DFT results

r²SCAN gives a Cd atom occupying a Ga lattice site (3-fold site) in intermetallic Ba2Sr3InGa5 (P-6m2, #187) (1 in 20) a substitution energy of 0.41 eV.
LDA gives a Ni atom occupying an Au lattice site in intermetallic Pd2AuIn (P4/mmm, #123) (1 in 8) an electronic DOS in a window of about ±0.4 eV centered on the Fermi energy of 0.375 states/eV per atom.
r²SCAN gives an Au atom occupying a Pt lattice site (site 2 of 5) in intermetallic Pt12GaSn3 (P4/mmm, #123) (1 in 24) an electronic DOS in a window of about ±0.4 eV centered on the Fermi energy of 0.322 states/eV per atom.
DD-PBE0+SOC predicts that a neutral S vacancy (site 5 of 5) in Hf2Sn3S10 (P-3m1) (45-atom cell) has a computed widest band gap in the vicinity of the Fermi level of 1.460 eV and a computed energy separation between the highest filled and lowest empty states of 1.460 eV.
M06-HF predicts that SnPb2O4 (tin lead oxide) (P1, #1) has a computed bandgap energy of 8.85 eV.
GAM gives an Al atom occupying a Ge lattice site in beta-molybdenum digermanide (1 in 18) an electronic DOS in a window of about ±0.4 eV centered on the Fermi energy of 0.268 states/eV per atom.
PBEsol predicts that a (100)-oriented surface of Ag2GeS2Te (Imm2, #44) (8.3 Å film) has an electron affinity of 4.60 eV.
r²SCAN gives a neutral vacancy on the Be sublattice (12-fold site) in intermetallic Be12Mo (I4/mmm, #139) (52-atom cell) a mean radial shift ⟨Δr⟩ of the defect's first neighbours (negative if inward) of -0.008 Å and a largest displacement of a host atom of 0.098 Å.
r²SCAN predicts that a (100)-oriented surface of intermetallic LuZnSn2 (P4/nmm, #129) (4.3 Å film) has a nearest-neighbor distance averaged over all atoms of 2.799 Å, a slab thickness d between the centres of the outermost atoms of 3.169 Å and a minimum atomic pair distance r_min of 2.663 Å.
HSE06 gives a Cd atom occupying a Ta lattice site in ditantalum silicide (Ta2Si) (I4/mcm, #140) (1 in 16) an electronic DOS in a window of about ±0.4 eV centered on the Fermi energy of 0.416 states/eV per atom.
PET-MAD-S 1.6 (machine-learned potential) gives the (10-11) surface of V2Pd2C (R-3m) (9.8 Å film) a specific surface energy of 2.03 J/m^2.
PBEsol gives intermetallic Cu4NiAgAl6 (I4/mmm, #139) an enthalpy of formation of -0.21 eV/atom.
HSE06 gives a neutral O interstitial defect in SnGe6STe6 (Cm, #8) (42-atom cell, from the pure elements) (remark: doubtful: it includes the strain energy of another functional's geometry) an energy of formation of -0.48 eV.
AM05 gives a neutral Ca antisite on the Mg site in intermetallic Ca4Mg3 (R-3, #148) (28-atom cell, Ca-rich) (remark: doubtful: it includes the strain energy of another functional's geometry) an energy of formation of 0.17 eV.
r²SCAN predicts that a (10-10)-oriented surface of intermetallic Sr6RhGa2 (P-62m, #189) (7.6 Å film) has a work function of 2.52 eV.
MACE-MPA-0 (machine-learned potential) predicts that a vanadium atom occupying a Cu lattice site in L12 AuCu3 (1 in 24) has a substitution energy of 0.74 eV.
r²SCAN gives a Pd atom occupying an Ag lattice site (next to 2 Ag, 6 Al, 2 Mo and 2 Nb) in intermetallic NbMoAg2Al4 (Pmm2, #25) (1 in 8) an electronic DOS in a window of about ±0.4 eV centered on the Fermi energy of 0.621 states/eV per atom.
optB86b-vdW gives a neutral S-on-Se antisite (site 4 of 5) in Be2Zn4SSe5 (P3m1) (48-atom cell, from the pure elements) (remark: doubtful: it includes the strain energy of another functional's geometry) an energy of formation of -0.61 eV.
r²SCAN gives intermetallic LaYCo4 (Pmmm, #47) an electronic DOS in a window of about ±0.4 eV centered on the Fermi energy of 0.648 states/eV per atom, a spin polarization around the Fermi energy of -18.63 % and a highest spin moment of any atom of 1.589 Bohr magnetons.
HLE17 predicts that a 2D sheet of ZrSnS4 (zirconium tin sulfide) (Pmn2_1, #31) (2 layers) has an electron affinity of 7.55 eV.
r²SCAN gives a (11-20)-oriented surface of Sc4GaAlN2 (scandium gallium aluminum nitride) (P-6m2, #187) (4.8 Å film) a nearest-neighbor distance averaged over all atoms of 2.258 Å, a slab thickness d between the centres of the outermost atoms of 3.210 Å and a minimum atomic pair distance r_min of 2.035 Å.
PBEsol gives a (100)-oriented slab of CaVO3 (calcium vanadium oxide) (about 8 Å thick, with S for the outermost O) (remark: doubtful) an electronic DOS in a window of about ±0.2 eV centered on the Fermi energy of 0.351 states/eV per atom and a spin polarization around the Fermi energy of -31.84 %.
WC predicts that a (11-20)-oriented surface of Zn5SSe3Te (R3m, #160) (8.0 Å film) (remark: doubtful: it includes the strain energy of another functional's geometry) has a specific surface energy of 0.33 J/m^2.
r²SCAN predicts that intermetallic Au3Ag2Zn2 (C2/m, #12) has an electronic DOS in a window of about ±0.2 eV centered on the Fermi energy of 0.252 states/eV per atom.